Computed values

[r2SCAN+rVV10 on r2SCAN geometries] bare W(110), one impact of a neutral 35 eV Ar atom, incident along the normal, on a line that passes 0.87 Å from W at the top and 0.84 Å from W 2.1 Å below the top, slab at 0 K, at the moment of the greatest force on the projectile (remark: not checked against measurements; one trajectory, not a mean): potential energy (relative to the slab at rest and the projectile far away) = 21.81 eV
[r2SCAN+rVV10 on r2SCAN geometries] fluorinated monoclinic HfO2(-111), with 18.3 F per nm², one impact of a neutral 5 eV Cl atom, incident along the normal, on a line that passes 1.14 Å from F 1.0 Å above the top and 1.30 Å from Hf 0.5 Å below the top, slab at 0 K, at the moment of the greatest force on the projectile (remark: not checked against measurements; one trajectory, not a mean): potential energy (relative to the slab at rest and the projectile far away) = 1.25 eV
[PBEsol on r2SCAN geometries] clean Si(100) (p(2×2), buckled dimers), one impact of a neutral 50 eV Ar atom, incident at 75° from the normal, on a line that passes 0.90 Å from Si at the top and 1.96 Å from Si 0.7 Å below the top, slab at 0 K, at the moment of the greatest force on the projectile (remark: not checked against measurements; one trajectory, not a mean): potential energy (relative to the slab at rest and the projectile far away) = 8.88 eV
[r2SCAN+rVV10 on r2SCAN geometries] pristine Pt(111), one impact of a neutral 6.8 eV Xe atom, snapshot at maximum force on the projectile, 45° off normal, 0 K slab, initial line of flight 1.40 and 1.12 Å from two outermost-layer Pt atoms (remark: not checked against measurements; one trajectory, not a mean): potential energy (relative to the slab at rest and the projectile far away) = 2.39 eV
[RPBE on r2SCAN geometries] graphite(0001), one impact of a neutral 5 eV Ar atom, incident at 45° from the normal, on a line that passes 1.42 Å from C at the top and 0.43 Å from C at the top, slab at 0 K, at the moment of the greatest force on the projectile (remark: not checked against measurements; one trajectory, not a mean): potential energy (relative to the slab at rest and the projectile far away) = 2.03 eV
[r2SCAN+rVV10 on r2SCAN geometries] pristine Cu(111), one impact of a neutral 5 eV H atom, incident along the normal, on a line that passes 0.71 Å from Cu at the top and 1.90 Å from Cu at the top, slab at 0 K, at the moment of the greatest force on the projectile (remark: not checked against measurements; one trajectory, not a mean; leaves out the loss to the electrons, which may be larger): potential energy (relative to the slab at rest and the projectile far away) = 1.57 eV
[RPBE on r2SCAN geometries] MoS2 monolayer, one impact of a neutral 25 eV He atom, incident along the normal, aimed at a point 0.1 Å from the highest Mo atom, on a line that passes 1.77 Å from S at the top and 1.80 Å from S at the top, slab at 0 K, at the moment of the greatest force on the projectile (remark: not checked against measurements; one trajectory, not a mean): potential energy (relative to the slab at rest and the projectile far away) = 24.27 eV
[PBEsol on r2SCAN geometries] amorphous SiO2 with free OH at a surface density of 1.4 groups/nm², one impact of a neutral 25 eV Ar atom, incident along the normal, aimed at a point 0.1 Å from the middle of the widest gap between the top atoms, on a line that passes 0.78 Å from O 3.4 Å below the top and 1.48 Å from Si 3.7 Å below the top, slab at 0 K, at the moment of the greatest force on the projectile (remark: not checked against measurements; one trajectory, not a mean; a learned potential made the glass): potential energy (relative to the slab at rest and the projectile far away) = 7.61 eV